AgAl2Cl7 (space group C2); HSE06 hybrid DFT; calculated direct band gap 5.44 eV
chalcopyrite Ga0.5Al0.5As (space group I-42d); r2SCANh; calculated direct band gap 2.22 eV; density 4.51 g/cm³; E_hull (compound itself excluded from the hull) 5 meV atom⁻¹
Au4LaLiO8 (space group I-4); HSE06 hybrid DFT; calculated direct band gap 3.20 eV
I6NaY2 (space group P312); HSE06 hybrid DFT; calculated direct band gap 0.72 eV
Be(HCO3)(OH) (space group P2_1); HSE06 hybrid DFT; calculated direct band gap 8.06 eV; density 1.99 g/cm³; E_hull (compound itself excluded from the hull) 36 meV atom⁻¹
beta-BrNZr; DFT (PBE); calculated direct band gap 2.01 eV
CsKCd2Cl6 (space group Fm-3m); HSE06 hybrid DFT; calculated direct band gap 3.22 eV
ordered Cs1.5Li0.5S (space group P2_1/m); HSE06 hybrid DFT; calculated direct band gap 3.14 eV
NiIn2S4 (space group P-3m1); HSE06 hybrid DFT; calculated direct band gap 1.72 eV
Br4Ge2Sn (space group P-3m1); HSE06 hybrid DFT; calculated direct band gap 0.69 eV
AuNa2RbS2 (space group C2/c); HSE06 hybrid DFT; calculated direct band gap 3.55 eV; density 3.99 g/cm³; E_hull (compound itself excluded from the hull) 22 meV atom⁻¹
Sr(PF6)2 (space group P-4m2); HSE06 hybrid DFT; calculated direct band gap 10.23 eV
AgMnO2 (space group C2/m); r2SCAN meta-GGA; calculated direct band gap 1.05 eV
K2FeF5 (space group C2/m); DFT (PBE); calculated direct band gap 1.72 eV
CsGaS2-mC16 (space group C2/c); HSE06 hybrid DFT; calculated direct band gap 4.38 eV
CuOTl (space group I4/mmm), spin-unpolarized; HSE06 hybrid DFT; calculated direct band gap 1.34 eV; density 8.02 g/cm³
AsAuSr2 (space group Fm-3m); HSE06 hybrid DFT; calculated direct band gap 1.07 eV
AsB4Li7O12 (space group P2); HSE06 hybrid DFT; calculated direct band gap 4.51 eV
Cs2S3Se2Sn2 (space group C2/c); HSE06 hybrid DFT; calculated direct band gap 1.77 eV
CoO5PV (space group C2/c); r2SCAN+U; calculated direct band gap 1.28 eV
SrICl (space group P-62m); HSE06 hybrid DFT; calculated direct band gap 4.82 eV
LuBi2O4Br (space group P4/mmm); HSE06 hybrid DFT; calculated direct band gap 2.79 eV
LiLuO2 (space group I4_1/amd); DFT (PBE); calculated direct band gap 3.86 eV
MgO4S (space group P3_121); DFT (PBE); calculated direct band gap 5.52 eV
N4OSn2Zn3 (space group Cc); HSE06 hybrid DFT; calculated direct band gap 1.26 eV
INaO4 (space group P2_12_12); HSE06 hybrid DFT; calculated direct band gap 1.79 eV
As2SSe2 (space group Cm); HSE06 hybrid DFT; calculated direct band gap 0.63 eV
AgCs2P (space group Cmcm); HSE06 hybrid DFT; calculated direct band gap 1.61 eV; density 4.71 g/cm³; E_hull (compound itself excluded from the hull) -19 meV atom⁻¹
CaMg2Sb2 (space group P-3m1); HSE06 hybrid DFT; calculated direct band gap 2.06 eV
F6Pb2Pd (space group Cmce); HSE06 hybrid DFT; calculated direct band gap 3.57 eV
O4TcTi (space group P2_1/c); r2SCAN+U; calculated direct band gap 0.90 eV
GePb2Te3 (space group P3m1); HSE06 hybrid DFT; calculated direct band gap 1.04 eV